With r2SCAN meta-GGA, we obtain for an O atom (bonded to 1 In and 3 Zn; 2.95 Å from the defect) at an O vacancy (charge 0; the missing O was bonded to 2 In and 2 Zn; nearest metals In at 1.7 Å, Zn at 2.2 Å, In at 2.4 Å, Zn at 2.6 Å and Zn at 3.3 Å) in amorphous InZnO_x (In/Zn = 2/1) (remark: not checked against measurements; a learned potential made the glass; with the core hole its sign may differ) an initial-state chemical shift of the O 1s binding energy from its mean in the defect-free film of -0.17 eV and an initial-state O 1s core-level shift (CLS) from the same atom's binding energy in the pristine structure of 0.07 eV.